First-principles data

| crystal | space group | theory | formation enthalpy [eV atom⁻¹] | expt. |
|---|---|---|---|---|
| Yb5PtSe4 | I4/m | r²SCAN+rVV10 | -2.0 | - |
| rhombohedral Mo6S2Se6Th | R-3 | r²SCAN+rVV10 | -0.9 | - |
| monoclinic Ge5O8 | P21/c | r2SCAN | -1.6 | - |
| alpha-Al2S3 | P61 | HSEsol | -1.2 | formation enthalpy = -724 kJ/mol (single crystal, 298 K) |
| cubic Bi3PbSc4 | Pm-3m | r²SCAN+rVV10 | -0.7 | - |
| hexagonal CsGePd3Si | P-6m2 | r2SCAN | -0.4 | - |
| Y2V2Si3O12 | I41/acd | r²SCAN+U | -3.2 | - |
| orthorhombic Ru2Ta | Pnma | r2SCAN | -0.3 | - |
| trigonal PSn | P-3m1 | r²SCAN+rVV10 | 0.0 | - |
| Sr3Ag9S8 | P-3m1 | r2SCAN | -0.8 | - |
| Zr8GeSi7 | Pm | PBEsol | -1.0 | - |
| hexagonal C4TaW3 | P-6m2 | r2SCAN | -0.2 | - |
| orthorhombic B2ThV | Pnma | r2SCAN | -0.4 | - |
| Pd5Se4 | P21/c | r2SCAN | -0.3 | - |
| orthorhombic Ag2O7Te2 | Imma | r2SCAN | -0.8 | - |
| monoclinic Ge2In8Mg2Na12S19Se5 | Pm | r2SCAN | -1.1 | - |
| trigonal B2O5Th | P3121 | r2SCAN | -3.2 | - |
| Sc3ON2 | Immm | r2SCAN | -2.6 | - |
| Ca4Th3Sn2As8 | R-3m | r²SCAN+rVV10 | -1.3 | - |
| Cr3Mn13Si6 | P4mm | r2SCAN | -0.2 | - |
| tetragonal FN3Pa2 | P42/mcm | r2SCAN | -2.5 | - |
| monoclinic Fe2N4O13 | C2/c | r²SCAN+U+rVV10 | -0.6 | - |
| orthorhombic BeCN2Si2 | Cmc21 | HSE06 | -0.9 | - |
| triclinic O8Sr2Ti2Zr | P1 | r2SCAN | -3.5 | - |